First-principles data

[rev-vdW-DF2] Rh(CH2CHCH2)(CO)2* dissociation to Rh(CH2CHCH)(CO)2* + H* on CH2CHCH2/Rh(211) with 1.9 CH2CHCH2 species/nm², simulation cell of 1.07 nm² in the surface plane (remark: this method missed its lab check on clean surfaces' barriers): apparent activation energy relative to the gas-phase reactant = -3.24 eV, transition-state energy relative to that on the clean surface, both referenced to the gas phase = 0.68 eV
[rev-vdW-DF2] the reaction CH3CH(CH3)OH* → CH3CH(CH3)O* + H* on Ru(0001) precovered with 5.9 Cl per nm², 1.02 nm² cell (remark: this method missed its lab check on clean surfaces' barriers; any barrier to entering the layer is left out): apparent activation energy relative to the gas-phase reactant = 0.00 eV
[r2SCAN+rVV10//rev-vdW-DF2] the reaction SiH4* → SiH3* + H* on Ni/Si-terminated NiSi(111) precovered with 6.9 Cl per nm², 1.16 nm² cell (remark: the same calculation in rev-vdW-DF2 missed its lab check on clean surfaces' barriers; any barrier to entering the layer is left out): apparent activation energy relative to the gas-phase reactant = 0.02 eV
[RPBE//rev-vdW-DF2] SiHCl3(ads) → SiCl3(ads) + H(ads) on Si-terminated CoSi2(111), CH2CHCH2-precovered at 6.3 nm⁻², simulation cell of 1.12 nm² in the surface plane (remark: the barrier may be too high, as the path starts above the reactants' lowest state; the surface itself rearranges; the layer rearranges into a higher form than its reference, and a lower one may exist; the search may have missed a lower arrangement of the layer; the barrier may be too low, as DFT didn't follow the whole path): apparent activation energy relative to the gas-phase reactant = 3.09 eV
[optB88-vdW//rev-vdW-DF2] dissociation of SiH2I2* into SiH2I* and I* on the Si-terminated (112) surface of tetragonal WSi2 precovered with 14.5 Si/nm², simulation cell of 1.24 nm² in the surface plane (remark: the same calculation in rev-vdW-DF2 missed its lab check on clean surfaces' barriers; the barrier may be far too high, as the path may not begin at the reactant's lowest pose; the search may have missed a lower arrangement of the layer): apparent activation energy relative to the gas-phase reactant = -0.56 eV, transition-state energy relative to that on the clean surface, both referenced to the gas phase = -0.07 eV
[r2SCAN+rVV10//rev-vdW-DF2] reaction Mo(C6H6)2* → Mo(C6H6)* + C6H6* on Si-terminated tetragonal MoSi2(112) precovered with 1.2 C6H6 per nm², simulation cell of 1.65 nm² in the surface plane (remark: the same calculation in rev-vdW-DF2 missed its lab check on clean surfaces' barriers; the path may rise further; any barrier to entering the layer is left out; only an estimate, as no saddle converged): apparent activation energy relative to the gas-phase reactant = -1.09 eV
[optB88-vdW//rev-vdW-DF2] reaction Ir(acac)(CO)2* → Ir(CH3C(O)CC(CH3)O)(CO)2* + H* on Ir(211) precovered with 1.6 acac per nm², 1.82 nm² cell, acac: acetylacetonate (remark: the same calculation in rev-vdW-DF2 missed its lab check on clean surfaces' barriers; the layer has a lower arrangement that the search missed; the layer rearranges into a higher form than its reference, and a lower one may exist; the search may have missed a lower arrangement of the layer): apparent activation energy relative to the gas-phase reactant = -2.94 eV, transition-state energy relative to that on the clean surface, both referenced to the gas phase = 0.19 eV
[RPBE//rev-vdW-DF2] Cu(dmap)2* → Cu(CH3N(CH3)CH2CH(CH2)O)(dmap)* + H*, θ-CuAl2(001) (Al-terminated), 2.7 C2H5 nm⁻² precoverage, 1.83 nm² cell, dmap: 1-dimethylamino-2-propoxide (remark: the surface itself rearranges): apparent activation energy relative to the gas-phase reactant = 0.02 eV, transition-state energy relative to that on the clean surface, both referenced to the gas phase = 0.88 eV